Simulation summary

With r2SCAN+rVV10, we obtain for a-GeO2-PbO-Al2O3 (38.7 mol% PbO and 7.5 mol% Al2O3, balance GeO2) (remark: a learned potential made the glass) a gravimetric density of 5.691 g/cm^3, a Young's modulus (Y) of 44.090 GPa, a mean cationic coordination number ⟨CN⟩ of 4.605, an average bond length of 2.082 angstrom and a formation energy E_f of -1.844 eV atom⁻¹.
With r2SCAN+rVV10, we obtain for a-Ta2O5-SiO2 (41.3 mol% SiO2, balance Ta2O5) (remark: a learned potential made the glass) a gravimetric density of 5.867 g/cm^3, a Young's modulus (Y) of 73.075 GPa, a mean cationic coordination number ⟨CN⟩ of 5.011, an average bond length of 1.872 angstrom and a formation energy E_f of -2.982 eV atom⁻¹.
Calculations on a-Si0.78La0.22O1.89 with r2SCAN+rVV10 (remark: a learned potential made the glass) yield a specific mass of 3.32 g/cm^3.
With r2SCAN+rVV10, we obtain for a-Si0.72Ca0.17Y0.11OxNy (N/(N+O) = 0.39) (remark: a learned potential made the glass) a specific mass of 3.11 g/cm^3.
With a learned potential, we obtain for amorphous Si18Ge17S65 a specific mass of 2.059 g/cm^3, a number density of 32.421 atoms/nm³ and a mean coordination number ⟨r⟩ of 2.675.
With r2SCAN+rVV10, we obtain for a-Ta2O5-Al2O3-ZrO2 (23.4 mol% Al2O3 and 13.1 mol% ZrO2, balance Ta2O5) (remark: a learned potential made the glass) a specific mass of 6.61 g/cm^3.
With r2SCAN+rVV10, we obtain for a-SiO2-Al2O3-CaO-GeO2 (10.9 mol% CaO, 10.9 mol% GeO2 and 9.3 mol% Al2O3, balance SiO2) (remark: a learned potential made the glass) a specific mass of 2.59 g/cm^3.
Calculations on amorphous Ge45Sb18Se37 with r2SCAN+rVV10 (remark: a learned potential made the glass) yield a gravimetric density of 5.134 g/cm^3, a Young's modulus (Y) of 35.885 GPa, a mean coordination of 3.143, an average bond length of 2.546 angstrom and a formation energy E_f of -0.040 eV atom⁻¹.